Computed values

LAK + Boltzmann transport with a constant relaxation time predicts that intermetallic Sc$_2$Ni$_2$Sn in P4/mbm (r2SCAN-relaxed structure) (remark: the same calculation in r2SCAN missed its lab check on Hall coefficients for a constant mean free path; the mean Hall coefficient's sign depends on the scattering that is assumed; so anisotropic that a polycrystal's value can lie far from the mean) has a low-field ordinary Hall constant at 295 K for a field applied along the a direction (positive if hole-like) of 1.83 ×10⁻¹⁰ m³/C, an ordinary weak-field Hall coefficient at 295 K with the field along the c axis (negative for electron-like carriers) of -3.54 ×10⁻¹⁰ m³/C and a directional mean of the ordinary Hall coefficient for ω$_{cτ}$ ≪ 1 at 295 K (R$_H$ < 0 for electrons) of 0.041 ×10⁻¹⁰ m³/C.

r2SCAN + Boltzmann transport with a constant mean free path predicts that intermetallic Ta$_6$Ga$_5$ in P6$_3$/mmc (r2SCAN-relaxed structure) (remark: this method missed its lab check) has a low-field ordinary Hall constant at 295 K for a field applied along the a direction (positive if hole-like) of 6.83 ×10⁻¹⁰ m³/C, an ordinary weak-field Hall coefficient at 295 K with the field along the c axis (negative for electron-like carriers) of 7.87 ×10⁻¹⁰ m³/C and a directional mean of the ordinary Hall coefficient for ω$_{cτ}$ ≪ 1 at 295 K (R$_H$ < 0 for electrons) of 7.18 ×10⁻¹⁰ m³/C.

LAK + Boltzmann transport with a constant mean free path predicts that full-Heusler Ni2HfSn in Fm-3m (r2SCAN structure) (remark: the same calculation in r2SCAN missed its lab check) has a low-field Hall coefficient R$_0$ at T = 295 K of 3.38 ×10⁻¹⁰ m³/C.

HSE06 + Boltzmann transport with a constant mean free path predicts that the lutetium nickel phosphide Lu$_2$Ni$_{12}$P$_7$ in P$\bar{6}$ (r2SCAN-relaxed structure) (remark: the same calculation in r2SCAN missed its lab check; a component's sign depends on the scattering that is assumed; so anisotropic that a polycrystal's value can lie far from the mean) has a low-field ordinary Hall constant at 295 K for a field applied along the a direction (positive if hole-like) of 2.65 ×10⁻¹⁰ m³/C, an ordinary weak-field Hall coefficient at 295 K with the field along the c axis (negative for electron-like carriers) of 5.25 ×10⁻¹⁰ m³/C and a directional mean of the ordinary Hall coefficient for ω$_{cτ}$ ≪ 1 at 295 K (R$_H$ < 0 for electrons) of 3.52 ×10⁻¹⁰ m³/C.

HSE06 + Boltzmann transport with a constant mean free path gives monoclinic Ni$_4$B$_3$ (DFT-r2SCAN optimised structure, b$_0$ < a$_0$ < c$_0$) (remark: the same calculation in r2SCAN missed its lab check; a component's sign depends on the scattering that is assumed) a directional mean of the ordinary Hall coefficient for ω$_{cτ}$ ≪ 1 at 295 K (R$_H$ < 0 for electrons) of 1.18 ×10⁻¹⁰ m³/C.

r2SCAN + Boltzmann transport with a constant mean free path gives intermetallic LuAl in Pbcm (structure optimized with r2SCAN, axes chosen so that b > a > c) (remark: this method missed its lab check; the mean Hall coefficient's sign depends on the scattering that is assumed; the bands' parts of the mean Hall coefficient nearly cancel, so unequal scattering could change even its sign) a low-field ordinary Hall constant at 295 K for a field applied along the a direction (positive if hole-like) of -0.894 ×10⁻¹⁰ m³/C, an ordinary low-field Hall coefficient R$_H$ for B ∥ b at 295 K (negative for electrons) of -2.64 ×10⁻¹⁰ m³/C, an ordinary weak-field Hall coefficient at 295 K with the field along the c axis (negative for electron-like carriers) of 0.541 ×10⁻¹⁰ m³/C and a directional mean of the ordinary Hall coefficient for ω$_{cτ}$ ≪ 1 at 295 K (R$_H$ < 0 for electrons) of -0.998 ×10⁻¹⁰ m³/C.

LAK + Boltzmann transport with a constant relaxation time predicts that t-PtBi$_2$ (r2SCAN-relaxed structure) (remark: the same calculation in r2SCAN missed its lab check on Hall coefficients for a constant mean free path; without dispersion, so weakly bound layers or chains may lie too far apart) has a low-field ordinary Hall constant at 295 K for a field applied along the a direction (positive if hole-like) of 3.13 ×10⁻¹⁰ m³/C, an ordinary weak-field Hall coefficient at 295 K with the field along the c axis (negative for electron-like carriers) of 6.93 ×10⁻¹⁰ m³/C and a directional mean of the ordinary Hall coefficient for ω$_{cτ}$ ≪ 1 at 295 K (R$_H$ < 0 for electrons) of 4.39 ×10⁻¹⁰ m³/C.

PBEsol + Boltzmann transport with a constant relaxation time predicts that the tantalum silicide Ta$_2$Si in I4/mcm (r2SCAN-relaxed structure) (remark: the same calculation in r2SCAN missed its lab check on Hall coefficients for a constant mean free path) has a low-field ordinary Hall constant at 295 K for a field applied along the a direction (positive if hole-like) of -3.73 ×10⁻¹⁰ m³/C, an ordinary weak-field Hall coefficient at 295 K with the field along the c axis (negative for electron-like carriers) of -10.6 ×10⁻¹⁰ m³/C and a directional mean of the ordinary Hall coefficient for ω$_{cτ}$ ≪ 1 at 295 K (R$_H$ < 0 for electrons) of -6.03 ×10⁻¹⁰ m³/C.

PBEsol + Boltzmann transport with a constant relaxation time predicts that LaIrSi in P213 (r2SCAN structure) (remark: the same calculation in r2SCAN missed its lab check on Hall coefficients for a constant mean free path) has a low-field Hall coefficient R$_0$ at T = 295 K of 7.75 ×10⁻¹⁰ m³/C.

HSE06 + Boltzmann transport with a constant relaxation time predicts that BaCuSn2 in Cmcm (r2SCAN structure, axes c < a < b) (remark: the same calculation in r2SCAN missed its lab check on Hall coefficients for a constant mean free path; so anisotropic that a polycrystal's value can lie far from the mean) has a low-field ordinary Hall constant at 295 K for a field applied along the a direction (positive if hole-like) of 5.49 ×10⁻¹⁰ m³/C, an ordinary low-field Hall coefficient R$_H$ for B ∥ b at 295 K (negative for electrons) of -0.535 ×10⁻¹⁰ m³/C, an ordinary weak-field Hall coefficient at 295 K with the field along the c axis (negative for electron-like carriers) of -0.524 ×10⁻¹⁰ m³/C and a directional mean of the ordinary Hall coefficient for ω$_{cτ}$ ≪ 1 at 295 K (R$_H$ < 0 for electrons) of 1.48 ×10⁻¹⁰ m³/C.

HSE06 + Boltzmann transport with a constant mean free path predicts that LaPt4Ge12 in Im-3 (r2SCAN structure) (remark: the same calculation in r2SCAN missed its lab check) has a low-field Hall coefficient R$_0$ at T = 295 K of 2.43 ×10⁻¹⁰ m³/C.

HSE06 + Boltzmann transport with a constant relaxation time gives BiPtTe in P213 (r2SCAN structure) (remark: the same calculation in r2SCAN missed its lab check on Hall coefficients for a constant mean free path; without dispersion, so weakly bound layers or chains may lie too far apart; the mean Hall coefficient's sign depends on the scattering that is assumed) a low-field Hall coefficient R$_0$ at T = 295 K of -2.26 ×10⁻¹⁰ m³/C.

r2SCAN + Boltzmann transport with a constant relaxation time predicts that Cs in Fm-3m (r2SCAN structure) (remark: this method missed its lab check on Hall coefficients for a constant mean free path) has a low-field Hall coefficient R$_0$ at T = 295 K of -7.44 ×10⁻¹⁰ m³/C.

HSE06 + Boltzmann transport with a constant relaxation time gives the lutetium aluminum silicide Lu$_2$AlSi$_2$ in Immm (crystal structure from r²SCAN, cell edges a, b, c in order of increasing length) (remark: the same calculation in r2SCAN missed its lab check on Hall coefficients for a constant mean free path; so anisotropic that a polycrystal's value can lie far from the mean) a low-field ordinary Hall constant at 295 K for a field applied along the a direction (positive if hole-like) of 3.64 ×10⁻¹⁰ m³/C, an ordinary low-field Hall coefficient R$_H$ for B ∥ b at 295 K (negative for electrons) of 6.66 ×10⁻¹⁰ m³/C, an ordinary weak-field Hall coefficient at 295 K with the field along the c axis (negative for electron-like carriers) of 2.01 ×10⁻¹⁰ m³/C and a directional mean of the ordinary Hall coefficient for ω$_{cτ}$ ≪ 1 at 295 K (R$_H$ < 0 for electrons) of 4.10 ×10⁻¹⁰ m³/C.

LAK + Boltzmann transport with a constant mean free path predicts that intermetallic PdAl in P2$_1$3 (r2SCAN-relaxed structure) (remark: the same calculation in r2SCAN missed its lab check) has a low-field Hall coefficient R$_0$ at T = 295 K of 6.77 ×10⁻¹⁰ m³/C.

HSE06 + Boltzmann transport with a constant relaxation time predicts that intermetallic YAu in Cmcm (at the r2SCAN equilibrium geometry, lattice constants ordered a < c < b) (remark: the same calculation in r2SCAN missed its lab check on Hall coefficients for a constant mean free path; the mean Hall coefficient's sign depends on the scattering that is assumed) has a low-field ordinary Hall constant at 295 K for a field applied along the a direction (positive if hole-like) of -5.50 ×10⁻¹⁰ m³/C, an ordinary low-field Hall coefficient R$_H$ for B ∥ b at 295 K (negative for electrons) of 0.467 ×10⁻¹⁰ m³/C, an ordinary weak-field Hall coefficient at 295 K with the field along the c axis (negative for electron-like carriers) of 5.67 ×10⁻¹⁰ m³/C and a directional mean of the ordinary Hall coefficient for ω$_{cτ}$ ≪ 1 at 295 K (R$_H$ < 0 for electrons) of 0.212 ×10⁻¹⁰ m³/C.

PBEsol + Boltzmann transport with a constant relaxation time predicts that intermetallic MoAl$_4$ in Cm (structure optimized with r2SCAN, axes chosen so that b > a > c) (remark: the same calculation in r2SCAN missed its lab check on Hall coefficients for a constant mean free path; the mean Hall coefficient's sign depends on the scattering that is assumed; so anisotropic that a polycrystal's value can lie far from the mean) has a directional mean of the ordinary Hall coefficient for ω$_{cτ}$ ≪ 1 at 295 K (R$_H$ < 0 for electrons) of -3.25 ×10⁻¹⁰ m³/C.

LAK + Boltzmann transport with a constant mean free path predicts that intermetallic LaRhIn$_2$ in Cmcm (at the r2SCAN equilibrium geometry, lattice constants ordered a < c < b) (remark: the same calculation in r2SCAN missed its lab check) has a low-field ordinary Hall constant at 295 K for a field applied along the a direction (positive if hole-like) of -2.75 ×10⁻¹⁰ m³/C, an ordinary low-field Hall coefficient R$_H$ for B ∥ b at 295 K (negative for electrons) of 4.93 ×10⁻¹⁰ m³/C, an ordinary weak-field Hall coefficient at 295 K with the field along the c axis (negative for electron-like carriers) of 1.90 ×10⁻¹⁰ m³/C and a directional mean of the ordinary Hall coefficient for ω$_{cτ}$ ≪ 1 at 295 K (R$_H$ < 0 for electrons) of 1.36 ×10⁻¹⁰ m³/C.

r2SCAN + spin-orbit coupling + Boltzmann transport with a constant relaxation time gives the iridium palladium boride IrPdB in Fdd2 (structure optimized with r2SCAN, axes chosen so that b > a > c) (remark: the same calculation in r2SCAN missed its lab check on Hall coefficients for a constant mean free path) a low-field ordinary Hall constant at 295 K for a field applied along the a direction (positive if hole-like) of -3.84 ×10⁻¹⁰ m³/C, an ordinary low-field Hall coefficient R$_H$ for B ∥ b at 295 K (negative for electrons) of -0.909 ×10⁻¹⁰ m³/C, an ordinary weak-field Hall coefficient at 295 K with the field along the c axis (negative for electron-like carriers) of 3.27 ×10⁻¹⁰ m³/C and a directional mean of the ordinary Hall coefficient for ω$_{cτ}$ ≪ 1 at 295 K (R$_H$ < 0 for electrons) of -0.494 ×10⁻¹⁰ m³/C.

PBEsol + Boltzmann transport with electron-phonon scattering gives L12 LaPb$_3$ in Pm$\bar{3}$m (remark: the same calculation in r2SCAN missed its lab check on Hall coefficients for a constant mean free path; may not be converged) a low-field Hall coefficient R$_0$ at T = 295 K of 0.048 ×10⁻¹⁰ m³/C.

LAK + Boltzmann transport with a constant relaxation time predicts that CaAuBi in P63mc (r2SCAN structure) (remark: the same calculation in r2SCAN missed its lab check on Hall coefficients for a constant mean free path; without dispersion, so weakly bound layers or chains may lie too far apart; its Fermi surface is small, so slight doping could change this greatly; the mean Hall coefficient's sign depends on the scattering that is assumed; so anisotropic that a polycrystal's value can lie far from the mean) has a low-field ordinary Hall constant at 295 K for a field applied along the a direction (positive if hole-like) of 30.8 ×10⁻¹⁰ m³/C, an ordinary weak-field Hall coefficient at 295 K with the field along the c axis (negative for electron-like carriers) of -177 ×10⁻¹⁰ m³/C and a directional mean of the ordinary Hall coefficient for ω$_{cτ}$ ≪ 1 at 295 K (R$_H$ < 0 for electrons) of -38.5 ×10⁻¹⁰ m³/C.

PBEsol + Boltzmann transport with a constant mean free path gives LaMgAg in P-62m (r2SCAN structure) (remark: the same calculation in r2SCAN missed its lab check) a low-field ordinary Hall constant at 295 K for a field applied along the a direction (positive if hole-like) of -0.242 ×10⁻¹⁰ m³/C, an ordinary weak-field Hall coefficient at 295 K with the field along the c axis (negative for electron-like carriers) of 6.56 ×10⁻¹⁰ m³/C and a directional mean of the ordinary Hall coefficient for ω$_{cτ}$ ≪ 1 at 295 K (R$_H$ < 0 for electrons) of 2.03 ×10⁻¹⁰ m³/C.

r2SCAN + spin-orbit coupling + Boltzmann transport with a constant relaxation time predicts that ZrRu3C in Pm-3m (r2SCAN structure) (remark: the same calculation in r2SCAN missed its lab check on Hall coefficients for a constant mean free path; the mean Hall coefficient's sign depends on the scattering that is assumed) has a low-field Hall coefficient R$_0$ at T = 295 K of 1.99 ×10⁻¹⁰ m³/C.

PBEsol + Boltzmann transport with a constant relaxation time predicts that delta-Ni$_2$Al$_3$ in P$\bar{3}$m1 (r2SCAN-relaxed structure) (remark: the same calculation in r2SCAN missed its lab check on Hall coefficients for a constant mean free path) has a low-field ordinary Hall constant at 295 K for a field applied along the a direction (positive if hole-like) of 2.70 ×10⁻¹⁰ m³/C, an ordinary weak-field Hall coefficient at 295 K with the field along the c axis (negative for electron-like carriers) of 3.67 ×10⁻¹⁰ m³/C and a directional mean of the ordinary Hall coefficient for ω$_{cτ}$ ≪ 1 at 295 K (R$_H$ < 0 for electrons) of 3.02 ×10⁻¹⁰ m³/C.